Calculated properties

We ran DFT (LDA) on SnAl4SiO10 (space group Amm2, #38) and found that its energy of mixing from Al2SiO5 and Al2SnO5 in the Cmcm structure is 16.07 meV/atom.